1. CaY2RhO6 (P21/c): r2SCAN formation energy from the elements -2.81 eV/atom